1. MgZn2O3 [Imm2], interstitial O: HSE06 (remark: further charges may be stable) transition level ε(0/2−) measured from the VBM 3.20 eV, transition level ε(0/2−) measured down from the CBM 0.00 eV
2. monoclinic aluminium niobate, V_Nb: r2SCAN with HSE06 band edges transition level ε(3+/2+) measured from the VBM 0.57 eV, transition level ε(3+/2+) measured down from the CBM 4.54 eV, transition level ε(2+/0) measured from the VBM 1.21 eV, transition level ε(2+/0) measured down from the CBM 3.91 eV, transition level ε(0/1−) measured from the VBM 1.90 eV, transition level ε(0/1−) measured down from the CBM 3.22 eV
3. Y6WO12 [No. 148], N_O, frac. coords [0.04, 0.18, 0.89], Wyckoff symbol 18f: HSE06 transition level ε(3+/2+) measured from the VBM 0.81 eV, transition level ε(3+/2+) measured down from the CBM 3.72 eV
4. Si2(CN2)N2 [No. 41], Ga_C: HSE06 transition level ε(0/1−) measured from the VBM 1.63 eV, transition level ε(0/1−) measured down from the CBM 4.16 eV
5. Cs2NaErCl6 [Fm-3m], Ho on Na's site: HSE06 (remark: 4f levels left out) transition level ε(2+/1+) measured from the VBM 4.99 eV, transition level ε(2+/1+) measured down from the CBM 1.72 eV, transition level ε(1+/0) measured from the VBM 5.88 eV, transition level ε(1+/0) measured down from the CBM 0.83 eV, transition level ε(0/1−) measured from the VBM 6.44 eV, transition level ε(0/1−) measured down from the CBM 0.27 eV
6. Na5Hf2F13 [No. 12], O_F, Wyckoff 2d, x = 0, y = 0.5, z = 0.5: r2SCAN with HSE06 band edges transition level ε(1+/0) measured from the VBM 1.81 eV, transition level ε(1+/0) measured down from the CBM 7.21 eV, transition level ε(0/1−) measured from the VBM 3.85 eV, transition level ε(0/1−) measured down from the CBM 5.17 eV
7. monoclinic gallium(III) oxide, (Zn_Ga + Fe_Ga) complex: r²SCAN transition level ε(2+/1+) measured from the VBM -0.31 eV, transition level ε(1+/0) measured from the VBM 0.57 eV, transition level ε(0/1−) measured from the VBM 1.12 eV
8. ordered Sb2Se0.75S2.25 [No. 2], S_i: HSE06 (remark: further charges may be stable) transition level ε(4+/0) measured from the VBM 0.40 eV, transition level ε(4+/0) measured down from the CBM 1.29 eV, transition level ε(0/2−) measured from the VBM 1.21 eV, transition level ε(0/2−) measured down from the CBM 0.47 eV